DFT results

Crystal & Symmetry & Case & Theory & Remark & Result \\
\hline
YGe & Pnma & (100) surface plane, 15.8 Å thick film & HSE06 & - & electronic density of states near the Fermi level (within about 0.2 eV) 0.499 states/eV per atom \\
MgPtSn & P-62m & (10-10) surface plane, 17.2 Å thick film & HSE06 & doubtful & electronic density of states near the Fermi level (within about 0.2 eV) 0.276 states/eV per atom \\
NbVFe2 & P4/mmm & (110) surface plane, 3.9 Å thick film & r²SCAN & doubtful & electronic density of states near the Fermi level (within about 0.2 eV) 1.086 states/eV per atom; spin polarisation of the electronic states near the Fermi level -20.72 %; maximum local spin moment 2.190 Bohr magnetons \\
Nb5Cr4Fe & P4/mmm & - & PBEsol & - & electronic density of states near the Fermi level (within about 0.2 eV) 0.750 states/eV per atom; spin polarisation of the electronic states near the Fermi level 2.41 %; maximum local spin moment 0.695 Bohr magnetons \\